At the r²SCAN ΔSCF on r²SCAN+rVV10 geometries level, a surface Cu atom (bonded to O, and to Zn of the adsorbate; 1.2 Å below the adsorbate-free surface's top heavy atom) beside reacted ZnEt2 (split into C2H5Zn (on Cu and O) and C2H5O (with O from the slab, with no bond to the surface)) on bare Cu2O (111) substrate (θ = 0.81 nm⁻²) (remark: its lab check passed, but had no case like this; another termination may be more stable; the surface is metastable, as it has a lower form; includes a rearrangement of the slab; other products may be lower; less sure for a transition metal in a compound) shows a copper 2p3/2 core-electron binding energy shift (ΔCEBE) from the same level in the substrate of 0.49 eV, a Cu 2p3/2 CLS in the initial-state approximation, relative to the substrate peak of 0.40 eV and a relaxation contribution to the Cu 2p3/2 chemical shift with respect to the substrate peak of 0.09 eV.